Formula	Space group	System	Method	Remark	Result
BaInCrF6	P3m1	Zn substituting for In, 1 in 6	r2SCAN	-	net μ_spin per cell 19 μ_B; maximum site-projected spin moment 2.542 μ_B
MgZn7O8	C2, monoclinic	neutral v_Zn (site 1 of 4), cell size N_atoms = 32	EV93	doubtful: the moment doesn't fit the electron count, so bands are partly filled on this k-mesh	net μ_spin per cell 1.819 μ_B; maximum site-projected spin moment 0.256 μ_B
Y7RuI12	R-3, rhombohedral	Br_I (site 1 of 2), on 1 of 24 sublattice sites	r2SCAN	doubtful: two programs disagree under PBEsol	net μ_spin per cell 1.996 μ_B
chalcopyrite CuAlTe2	-	Nb_Cu, on 1 of 8 sublattice sites	DD-RSH-CAM	-	net μ_spin per cell 2 μ_B; maximum site-projected spin moment 1.264 μ_B
SrZrGe2O7	C2	Sb substituting for Ge, 1 in 6	r2SCAN	-	net μ_spin per cell 1 μ_B; maximum site-projected spin moment 0.185 μ_B
Zr6MnS2	P31m, trigonal	neutral v_S, cell size N_atoms = 27	r2SCAN	doubtful	net μ_spin per cell 4.242 μ_B
KGeH3	Pm	Sb substituting for Ge, 1 in 6	WC	-	net μ_spin per cell 1 μ_B; maximum site-projected spin moment 0.394 μ_B
HNiOF	R3m	neutral H vacancy, 28-atom cell	r2SCAN	-	net μ_spin per cell 15 μ_B; maximum site-projected spin moment 1.790 μ_B
MgCdZn6O8	P3m1, trigonal	neutral v_Zn (site 2 of 2), cell size N_atoms = 32	WC	-	net μ_spin per cell 1.952 μ_B; maximum site-projected spin moment 0.449 μ_B
CdS	R3m, rhombohedral	P_S (site 3 of 3), on 1 of 12 sublattice sites	r2SCAN	doubtful: the moment doesn't fit the electron count, so bands are partly filled on this k-mesh	net μ_spin per cell 0.828 μ_B; maximum site-projected spin moment 0.310 μ_B
In5P2Sb3	Cm, monoclinic	Pb_In (site 3 of 5), on 1 of 15 sublattice sites	HSE06	doubtful	net μ_spin per cell 0.999 μ_B; maximum site-projected spin moment 0.055 μ_B
CsSrF3	P4/mbm, tetragonal	neutral Cs_i, cell size N_atoms = 30	HSE06	doubtful	net μ_spin per cell 0.500 μ_B; maximum site-projected spin moment 0.068 μ_B
Bi2TiO5	Cmc21, orthorhombic	P_O (1-fold site), on 1 of 20 sublattice sites	r2SCAN	-	net μ_spin per cell 1 μ_B; maximum site-projected spin moment 0.453 μ_B
Cs2Li3GaO4	Ibam, orthorhombic	Mn_Li (site 2 of 2), on 1 of 12 sublattice sites	PBEsol	doubtful: the moment doesn't fit the electron count, so bands are partly filled on this k-mesh	net μ_spin per cell 4.111 μ_B; maximum site-projected spin moment 3.549 μ_B
Ag2InBSe4	I-4, tetragonal	Bi_Se, on 1 of 16 sublattice sites	PBEsol	-	net μ_spin per cell 1 μ_B
CuF3	P6322, hexagonal	neutral v_F, cell size N_atoms = 24	r2SCAN+D3(BJ)-ATM	doubtful: the cells may be in different spin or electronic states, so their differences needn't come from the stated change	net μ_spin per cell 3 μ_B
BeHg3S4	I-42m	Ag substituting for Hg (site 1 of 2), 1 in 24	HSE06	-	net μ_spin per cell 1 μ_B; maximum site-projected spin moment 0.192 μ_B
Y3RuO7	C2221, orthorhombic	Zr_Y (6-fold site), on 1 of 12 sublattice sites	r2SCAN	not the ground state	net μ_spin per cell 11 μ_B; maximum site-projected spin moment 1.703 μ_B
monoclinic InTaO4	-	Pt_Ta, with 25% platinum	PBEsol	-	net μ_spin per cell 1 μ_B; maximum site-projected spin moment 0.306 μ_B
Y2Sc3In3N8	C2/m, monoclinic	Ge_N (site 3 of 5), on 1 of 16 sublattice sites	TASK	-	net μ_spin per cell 1 μ_B; maximum site-projected spin moment 0.348 μ_B
La3NbO7	C2221, orthorhombic	Sr_La (6-fold site), with 16.7% strontium	r2SCAN	-	net μ_spin per cell 1 μ_B; maximum site-projected spin moment 0.186 μ_B
SrMnTeO6	P312, trigonal	neutral O_i, cell size N_atoms = 27	r2SCAN	-	net μ_spin per cell 9 μ_B; maximum site-projected spin moment 2.646 μ_B
CaMn2I6	P-31m, trigonal	Se_I, on 1 of 18 sublattice sites	rVV10	-	net μ_spin per cell 29 μ_B; maximum site-projected spin moment 4.520 μ_B
CsCOF3	P21/c, monoclinic	N_O, on 1 of 4 sublattice sites	r2SCAN+D4	-	net μ_spin per cell 1 μ_B; maximum site-projected spin moment 0.439 μ_B
SnGe4SiN8	I-4, tetragonal	Al_Ge, on 1 of 8 sublattice sites	PBEsol	-	net μ_spin per cell 1 μ_B; maximum site-projected spin moment 0.095 μ_B
Cu2Al2S3Se	C2, monoclinic	Mn_Cu, on 1 of 8 sublattice sites	r2SCAN+rVV10	doubtful: the moment doesn't fit the electron count, so bands are partly filled on this k-mesh	net μ_spin per cell 4.139 μ_B; maximum site-projected spin moment 3.774 μ_B
Cs2NpBr6	Fm-3m, cubic	Cl_Br, on 1 of 24 sublattice sites	vdW-DF2	not the ground state	net μ_spin per cell 12 μ_B; maximum site-projected spin moment 3.208 μ_B
WV2O6	P42/mnm, tetragonal	Sn_V, on 1 of 8 sublattice sites	HSE12s	-	net μ_spin per cell 15 μ_B; maximum site-projected spin moment 1.690 μ_B
Li2CrCl4	C2/c	Cd substituting for Li (6-fold site), 1 in 8	PBEsol+U	not the ground state	net μ_spin per cell 17 μ_B; maximum site-projected spin moment 3.999 μ_B
delafossite YCuO2	R-3m	Hf substituting for Cu, 1 in 7	HLE17	-	net μ_spin per cell 0.999 μ_B; maximum site-projected spin moment 0.608 μ_B
BaZrSiO5	C2/c, monoclinic	Lu_Ba, on 1 of 4 sublattice sites	r2SCAN	-	net μ_spin per cell 1 μ_B; maximum site-projected spin moment 0.187 μ_B
beta-cristobalite SiO2	I-42d, tetragonal	Ir_Si, with 25% iridium	rMGGAC	-	net μ_spin per cell 1 μ_B; maximum site-projected spin moment 0.685 μ_B